DFT results

| crystal | space group | theory | result |
|---|---|---|---|
| K2UGeS4 | P2/m | r2SCAN+rVV10 | conduction-band density-of-states effective mass 5.2 mₑ; conduction band effective density of states N$_{c}$ at 300 K 3e+20 cm⁻³; E(next same-spin CB) − E(lowest CB) 0.04 eV; hole effective mass m$_{h}$* 1.9 mₑ; DOS effective mass m*$_{DOS}$ (holes) 5.0 mₑ; valence-band effective DOS at 300 K 2.8e+20 cm⁻³ |
| NiIr$_{5}$ | No. 59 | DFT (r2SCAN) | largest local spin moment inside an integration sphere 0.30 Bohr magnetons |
| C12H14Br2CdN2 | P21/c | r2SCAN+rVV10 shifted to the HSE06 gap | lowest photon energy with direct absorption coefficient α$_{dir}$ ≥ 1 μm⁻¹ 4.66 eV; calculated energy difference ΔE (absorption onset minus band gap) 0.41 eV; lowest photon energy with direct absorption coefficient α$_{dir}$ ≥ 10 μm⁻¹ 5.23 eV; absorption coefficient at 589 nm from direct transitions 0.00 per μm; ideal solar cell efficiency for a 0.5 μm thick absorber with direct absorption only 0.0 % |
| MgHf2ZrIr4 | R-3m | DFT (r2SCAN) | electronic density of states at the Fermi level N(E$_{F}$) 0.67 per eV per atom |
| Ni3ZnSi5 | C2/c | DFT (r2SCAN) | reflectance (λ = 450 nm) 50 %; reflectance (λ = 550 nm) 39 %; reflectance (λ = 633 nm) 32 %; reflectance (λ = 650 nm) 32 % |
| K$_{3}$I$_{2}$Br | No. 164 | r2SCAN+rVV10 | calculated smallest direct gap including spin–orbit coupling (SOC) 4.14 eV |
| Y$_{3}$Cu$_{3}$Zn$_{8}$ | No. 71 | DFT (r2SCAN) | shortest Cu–Zn bond length 2.44 Å; shortest Zn–Zn bond length 2.50 Å; shortest Y–Zn bond length 2.97 Å |
| Ba$_{2}$Ni$_{3}$Fe$_{8}$Sb$_{2}$O$_{22}$ | No. 12 | r2SCAN+U | conduction-band density-of-states effective mass 2.0 mₑ; conduction band effective density of states N$_{c}$ at 300 K 6.9e+19 cm⁻³; E(next same-spin CB) − E(lowest CB) 0.01 eV; spin splitting between the conduction band edges 0.62 eV; hole effective mass m$_{h}$* 1.6 mₑ; DOS effective mass m*$_{DOS}$ (holes) 2.2 mₑ |
| Ba2CaSn2Sb4 | C2/m | r2SCAN+rVV10 | C11 50.8 GPa; C12 15.9 GPa; C13 16.4 GPa; C22 63.6 GPa; C23 31.9 GPa; C33 34.0 GPa |
| CmAt$_{3}$ | No. 148 | r2SCAN+rVV10 shifted to the HSE06 gap | ordinary index n$_{o}$ at 589 nm (E ⊥ c) 2.30; index of refraction for c-polarized light (589 nm) 2.26 |
| YHf$_{4}$Ru$_{5}$ | No. 123 | DFT (r2SCAN) | density of states at the Fermi level with spin-orbit coupling 0.22 per eV per atom; E$_{coh}$ (SOC) 6.65 eV atom⁻¹ |
| YAg$_{2}$Sn$_{2}$ | No. 139 | DFT (r2SCAN) | rigidity modulus 24.1 GPa; elastic modulus (E) 65.4 GPa; lateral contraction ratio ν 0.36; crystal density 7.71 g/cm^3; K 75.6 GPa; Ranganathan–Ostoja-Starzewski anisotropy index 0.31 |